r2SCAN+rVV10 predicts that the Cmcm CaAg(010)/P-6m2 MoP(10-11) interface has a work of separation of 2.12 J/m², a shortest distance across of 2.71 Å and a contact potential of -1.52 eV.
r2SCAN+rVV10 gives the P63mc GaN(11-20)/Fm-3m Ba2MgWO6(111) interface a work of separation of 1.19 J/m², a shortest distance across of 1.93 Å and an interface dipole of 2.76 eV.